Computed values

We ran GGA-PBEsol on B11 TiAu (+2% biaxial strain in the (001) plane, other dimensions held) and found that its mean density of states in a window of roughly ±0.2 eV centred on E_F is 0.548 states/eV per atom, its average v_F is 3.816 10⁵ m/s, its ΔE vs. the undeformed cell is 13.34 meV atom⁻¹ and its average in-plane stress (σ_xx + σ_yy)/2 (tensile > 0) is 6.247 GPa.
We ran PBEsol+SOC on rhombohedral USn [R-3m, rhombohedral] and found that its mean density of states in a window of roughly ±0.2 eV centred on E_F is 2.370 states/eV per atom, its highest spin magnetic moment among all atomic sites is 1.705 μ_B, its magnitude of the largest atomic orbital magnetic moment is 0.845 μ_B and its energy relative to the P4/mmm phase is -5.23 meV atom⁻¹.
When tetragonal VMnNi2 [I4/mmm, tetragonal] is calculated with r2SCAN+rVV10 (remark: doubtful), the mean density of states in a window of roughly ±0.2 eV centred on E_F is 0.554 states/eV per atom, the average v_F is 3.876 10⁵ m/s, the spin polarization ratio near the Fermi energy is -42.20 % and the highest spin magnetic moment among all atomic sites is 3.124 μ_B.
When Sc3CoIn [P63/mmc] (-2.4% uniaxial strain along [1-100]) is calculated with HSE, the mean density of states in a window of roughly ±0.2 eV centred on E_F is 0.630 states/eV per atom.
We ran r²SCAN on tetragonal NbCo4Mo5 [P4/mmm, tetragonal] (remark: doubtful) and found that its mean density of states in a window of roughly ±0.2 eV centred on E_F is 0.661 states/eV per atom.
We ran r2SCAN+SOC on monoclinic La4NbAs2Te [P2/m, monoclinic] (on the lattice of La4SbAs2Te) and found that its mean density of states in a window of roughly ±0.2 eV centred on E_F is 1.018 states/eV per atom.
When Rb2PdPtO4 [Amm2] (+1.2% biaxial strain in the (100) plane) is calculated with GGA-PBEsol, the mean density of states in a window of roughly ±0.2 eV centred on E_F is 0.787 states/eV per atom, the ΔE vs. the undeformed cell is 0.705 meV atom⁻¹ and the average in-plane stress (σ_xx + σ_yy)/2 (tensile > 0) is 0.659 GPa.
We ran HSE on monoclinic V2Au [C2/m, monoclinic] (-0.5% biaxial strain in the (100) plane) and found that its mean density of states in a window of roughly ±0.2 eV centred on E_F is 0.638 states/eV per atom, its ΔE vs. the undeformed cell is 0.562 meV atom⁻¹ and its average in-plane stress (σ_xx + σ_yy)/2 (tensile > 0) is -1.264 GPa.
When Mg2RuCu [P4/mmm] is calculated with LDA, the mean density of states in a window of roughly ±0.2 eV centred on E_F is 0.423 states/eV per atom and the average v_F is 4.751 10⁵ m/s.
We ran r²SCAN on Nb2Ta3Mo4 [P-3m1] and found that its mean density of states in a window of roughly ±0.2 eV centred on E_F is 0.744 states/eV per atom.
When ThSi2-type YSi2 [I41/amd] (-0.5% biaxial strain in the (110) plane) is calculated with vdW-DF3-opt2, the mean density of states in a window of roughly ±0.2 eV centred on E_F is 0.382 states/eV per atom, the ΔE vs. the undeformed cell is 0.665 meV atom⁻¹ and the average in-plane stress (σ_xx + σ_yy)/2 (tensile > 0) is -0.983 GPa.
We ran GGA-PBEsol on tetragonal PtInPb [P4/nmm, tetragonal] and found that its mean density of states in a window of roughly ±0.2 eV centred on E_F is 0.356 states/eV per atom.